transition-state theory on r²SCAN+rVV10 run on a-SiO2 with an OH site density of 4.1 sites/nm², (1-ethyl-1,4-cyclohexadiene)(ethylbenzene)ruthenium adsorbed on a full inhibitor layer of (dimethylamino)trimethylsilane (bound by SiMe3(NMe2) + H* → SiC3H9* + C2H7N; 2.8 per nm²), less one molecule per cell,, 1.45 nm² supercell (remark: not checked against measurements; one patch of a glass that a learned potential made; the slab has a lower form; with estimated vibrations) finished: Arrhenius activation energy Ea,des for desorption of the intact molecule, T = 250 °C = 0.75 eV, log₁₀ of the Arrhenius prefactor for desorption of the intact molecule, in s⁻¹, at 250 °C = 19.1, common logarithm of k_des in s⁻¹ for the molecularly adsorbed species leaving intact at 150 °C = 10.2, common logarithm of k_des in s⁻¹ for the molecularly adsorbed species leaving intact at 250 °C = 11.9, common logarithm of k_des in s⁻¹ for the molecularly adsorbed species leaving intact at 350 °C = 13.0
transition-state theory on HSE06-D3(BJ)//r²SCAN+rVV10 run on a-HfO2 with an OH site density of 6.7 sites/nm², H2O adsorbed on a full inhibitor layer of bis(dimethylamino)dimethylsilane (bound by SiMe2(NMe2)2 + H* → SiC4H12N* + C2H7N; 1.7 per nm²), 1.19 nm² supercell (remark: r2SCAN+rVV10 missed its lab check on layers' densities and losses; one patch of a glass that a learned potential made) finished: Arrhenius activation energy Ea,des for desorption of the intact molecule, T = 250 °C = 0.50 eV, common logarithm of k_des in s⁻¹ for the molecularly adsorbed species leaving intact at 150 °C = 9.7, common logarithm of k_des in s⁻¹ for the molecularly adsorbed species leaving intact at 250 °C = 10.9, common logarithm of k_des in s⁻¹ for the molecularly adsorbed species leaving intact at 350 °C = 11.6, common logarithm of k_des in s⁻¹ for the molecularly adsorbed species leaving intact at 450 °C = 12.2